crystal	symmetry	system	method	remark	computed bandgap energy [eV]	expt.
SrRhHgGa$_{2}$	#123	-	vdW-DF3-opt2	-	0.00	-
MnOs$_{6}$Ga	#187	-	WC	-	0.00	-
C$_{8}$H$_{6}$Se$_{2}$	#14	-	r2SCAN+rVV10	-	2.46	-
ZnGaF$_{5}$	#71	ε_[100] = +1.5%, uniaxial	HSE06	-	6.37	-
HfPtSe$_{4}$	#1	-	rev-vdW-DF2	-	0.33	-
β-quartz silicon(IV) oxide	-	-	GW (G0W0 from HSE06)	-	9.26	SiO2 (amorphous, fused silica): band gap 9.0 eV (298 K)
FeCo$_{4}$Ni$_{8}$	#12	at 4 gigapascals	HSE12	-	0.00	-
Zr$_{3}$PtS$_{6}$Se$_{2}$	#156	-	SCAN0	-	1.90	-
Ti$_{2}$VMo$_{2}$	#166	at 6 gigapascals	HSE12s	-	0.00	-
CsPdC$_{2}$N$_{2}$Br	#139	at 8 gigapascals	HSE06	-	1.77	-
Co3CuAl4	P3m1	on the lattice of Co3CuIn4	HISS	-	0.00	-
Ir$_{2}$BC	#187	-	HSE06	-	0.00	-
Pb$_{4}$Sn$_{3}$Te$_{7}$	#160	biaxially strained by -3.6% in the (0001) plane	PBEsol	-	0.00	-
InAl$_{2}$Sb$_{3}$	#44	-	LDA	-	0.59	-
Ba$_{3}$FeSn$_{2}$O$_{9}$	#164	-	sX-LDA	-	0.00	-
FeCo$_{3}$Ni	#11	same cell size and shape as FeCo$_{3}$Pt	r2SCAN	-	0.00	-
V$_{2}$Al	#140	-	HSEsol	-	0.00	-
Nb$_{2}$AsP	#8	ε_[001] = -1.5%, uniaxial	LAK	-	0.00	-
Sc$_{2}$GeS$_{4}$	#227	same cell size and shape as Sc$_{2}$GeSe$_{4}$	PBE0	-	2.74	-
SrCaZnP$_{2}$	#36	under biaxial strain of -3% in the (001) plane, other dimensions fixed	PBEsol0	-	2.11	-
alpha-stannous selenide	-	[100]–[010] shear strain: +2.4%	DD-RSH-CAM	-	0.96	unstrained SnSe (Pnma): band gap 0.9 eV (approximate)
MnAuNiAl	#47	same cell size and shape as MnRhNiAl	HSE06	doubtful: it relaxed to a cell whose proportions differ from the given one's by over 8%	0.00	-
Cs$_{3}$PO$_{2}$S$_{2}$	#44	-	HSE06	-	4.23	-
LiYbAg$_{2}$Sb$_{2}$	#164	-	r2SCAN+SOC	-	0.00	-